Computed values

delta′-Ti2N by DFT (LDA) => density of states within about 0.4 eV of the Fermi level 0.495 states/eV per atom
orthorhombic RuB2, gold-on-ruthenium substitution (Au_Ru), on 1 of 8 sublattice sites by DFT-r2SCAN => density of states within about 0.4 eV of the Fermi level 0.330 states/eV per atom
InAl3 [I4/mmm], neutral indium-site vacancy (V_In), periodic cell with 36 atoms by DFT-r2SCAN => density of states within about 0.4 eV of the Fermi level 0.427 states/eV per atom
NbS2 [P63/mmc], neutral S vacancy, 24-atom cell by PBE+D3(BJ) (remark: doubtful) => density of states within about 0.4 eV of the Fermi level 0.557 states/eV per atom
TiZrSe2S2 [P3m1] by DFT (LDA) => density of states within about 0.4 eV of the Fermi level 0.246 states/eV per atom
ReMo3S5Te3 [Pm] by DFT-r2SCAN (remark: doubtful) => density of states within about 0.4 eV of the Fermi level 0.318 states/eV per atom
NbHfS4 [P-3m1] by optB86b-vdW => density of states within about 0.4 eV of the Fermi level 0.344 states/eV per atom
NbV3 [Fm-3m] by DFT-PBE => density of states within about 0.4 eV of the Fermi level 1.624 states/eV per atom, highest zone-centre vibration of the computed cell 248.2 cm⁻¹, Drude plasma energy (mean over directions) 7.342 eV, resistivity times mean free path, ρλ (mean over directions) 3.874 10⁻¹⁶ Ω m², energy of mixing from V and Nb in the Im-3m structure 48.74 meV/atom
Ni2PtCoSi4 [Pm] by DFT-PBEsol => density of states within about 0.4 eV of the Fermi level 0.288 states/eV per atom, shear modulus (Hill average) 94.08 GPa, Young's modulus (Hill average) 243.1 GPa, Poisson's ratio (Hill average) 0.292
Pt2GeSi [Pm], Al substituting for Si (next to 2 Ge and 6 Pt), 25% Al by DFT-r2SCAN => density of states within about 0.4 eV of the Fermi level 0.225 states/eV per atom
Al2Cu [I4/mmm] by PBE+D3(BJ) => density of states within about 0.4 eV of the Fermi level 0.352 states/eV per atom
CuNiRh4S8 [F-43m] by DFT-PBE (remark: doubtful: the average over energy may be far from the value at the Fermi level itself, and can even change the other way) => density of states within about 0.4 eV of the Fermi level 0.607 states/eV per atom